1. rhombohedral Ta$_{15}$Pb$_2$O$_{32}$ (R-3): vdW-DF3-opt2 mean density of states in a window of roughly ±0.4 eV centred on E$_F$ 0.184 states/eV per atom
2. monoclinic AuAg$_5$Pd$_3$Mn$_2$ (Cm): WC mean density of states in a window of roughly ±0.4 eV centred on E$_F$ 0.389 states/eV per atom, spin polarization near the Fermi level -27.37 %, maximum site-projected spin moment 4.161 Bohr magnetons
3. monoclinic Al$_8$HfSc$_3$ (Cm), neutral antisite hafnium on the aluminum sublattice (site 2 of 4), calculated in a cell of 36 atoms: DFT-r2SCAN mean density of states in a window of roughly ±0.4 eV centred on E$_F$ 0.533 states/eV per atom
4. rock-salt GaAs: MS-B86bl mean density of states in a window of roughly ±0.4 eV centred on E$_F$ 0.477 states/eV per atom
5. monoclinic MoW$_2$TaAs$_6$ (Cm), neutral antisite tantalum on the arsenic sublattice (next to 1 As, 1 Mo, 2 Ta and 1 W), calculated in a cell of 30 atoms: DFT-PBEsol mean density of states in a window of roughly ±0.4 eV centred on E$_F$ 0.439 states/eV per atom
6. tetragonal NiMn$_5$S$_8$ (I-4m2), cobalt incorporated on the manganese sublattice (6-fold site), substitution level 1/10: DFT-HSE06 (remark: doubtful: it relaxed to a cell whose proportions differ from the given one's by over 8%) mean density of states in a window of roughly ±0.4 eV centred on E$_F$ 0.063 states/eV per atom, spin polarization near the Fermi level 84.31 %, total spin moment per cell 14 Bohr magnetons, maximum site-projected spin moment 4.372 Bohr magnetons
7. rhombohedral Mn$_3$CrMg$_2$S$_8$ (R-3m): r2SCAN+rVV10 mean density of states in a window of roughly ±0.4 eV centred on E$_F$ 0.341 states/eV per atom, spin polarization near the Fermi level 99.95 %, maximum site-projected spin moment 3.946 Bohr magnetons
8. LaZnSi (P-6m2), Au substituting for Zn, 1 in 8: DFT-HSE06 mean density of states in a window of roughly ±0.4 eV centred on E$_F$ 0.499 states/eV per atom
9. tetragonal Ni$_2$PdFeN (P4/mmm), manganese incorporated on the iron sublattice, substitution level 1/6: DFT-HSE06 mean density of states in a window of roughly ±0.4 eV centred on E$_F$ 0.176 states/eV per atom, spin polarization near the Fermi level -58.64 %, total spin moment per cell 30.56 Bohr magnetons, maximum site-projected spin moment 3.562 Bohr magnetons
10. trigonal Ta$_3$Si$_5$C$_8$ (P3m1), nitrogen incorporated on the carbon sublattice (site 3 of 8), dopant: N, 12.5%: r2SCAN-L mean density of states in a window of roughly ±0.4 eV centred on E$_F$ 0.318 states/eV per atom
11. trigonal Ag$_3$CaSr$_2$ (P-3m1): DFT-PBEsol mean density of states in a window of roughly ±0.4 eV centred on E$_F$ 0.694 states/eV per atom, Hill shear modulus 16.88 GPa, Young's modulus E in the Hill approximation 43.72 GPa, elastic modulus C$_{11}$ 58.80 GPa, elastic modulus C$_{12}$ 23.86 GPa, elastic modulus C$_{13}$ 23.44 GPa
12. tetragonal AlCuAgTi (P4mm): TASK mean density of states in a window of roughly ±0.4 eV centred on E$_F$ 0.551 states/eV per atom
13. tetragonal Zn$_{12}$Ag$_3$Ti (P4/mmm), gold incorporated on the silver sublattice (site 1 of 2), substitution level 1/6: DFT-HSE06 mean density of states in a window of roughly ±0.4 eV centred on E$_F$ 0.245 states/eV per atom
14. tetragonal AuPd$_5$Sr$_8$ (I-4): DFT-r2SCAN mean density of states in a window of roughly ±0.4 eV centred on E$_F$ 0.465 states/eV per atom
15. Cu4BiP10 (R3m), Sn substituting for Bi, 1 in 4: DFT-r2SCAN mean density of states in a window of roughly ±0.4 eV centred on E$_F$ 0.144 states/eV per atom
16. NbAsSe$_5$, molybdenum incorporated on the niobium sublattice in a sheet, substitution level 1/4: HSE12s mean density of states in a window of roughly ±0.4 eV centred on E$_F$ 0.257 states/eV per atom
17. triclinic SnGe$_{13}$ (P1), neutral tin interstitial, calculated in a cell of 28 atoms: optB88-vdW (remark: doubtful: a label or description may not fit the structure that was computed) mean density of states in a window of roughly ±0.4 eV centred on E$_F$ 0.153 states/eV per atom
18. TiMo2NbSe8 (Pmm2), neutral Ti-on-Mo antisite (site 2 of 2), 24-atom cell: DFT-r2SCAN mean density of states in a window of roughly ±0.4 eV centred on E$_F$ 0.548 states/eV per atom
19. cubic AgSr$_4$ (Pm-3m), neutral nitrogen interstitial, calculated in a cell of 35 atoms: DFT-r2SCAN mean density of states in a window of roughly ±0.4 eV centred on E$_F$ 0.904 states/eV per atom
20. tetragonal Pd$_2$Pt$_9$Sb (P4/mmm): DFT-PBEsol mean density of states in a window of roughly ±0.4 eV centred on E$_F$ 1.189 states/eV per atom
21. rhombohedral MoNb$_4$HfN$_6$ (R3): vdW-DF2 mean density of states in a window of roughly ±0.4 eV centred on E$_F$ 0.209 states/eV per atom
22. tetragonal Mg$_3$Ge$_2$ (P4$_3$2$_1$2), indium incorporated on the germanium sublattice, substitution level 1/16: DFT (LDA) mean density of states in a window of roughly ±0.4 eV centred on E$_F$ 0.310 states/eV per atom
23. SrMg2Ag2Sn2 (R-3m), neutral Sn interstitial, 28-atom cell: DFT-HSE06 mean density of states in a window of roughly ±0.4 eV centred on E$_F$ 0.214 states/eV per atom
24. Ti3In (Pm-3m), Au substituting for In, 1 in 8: DFT-r2SCAN mean density of states in a window of roughly ±0.4 eV centred on E$_F$ 1.220 states/eV per atom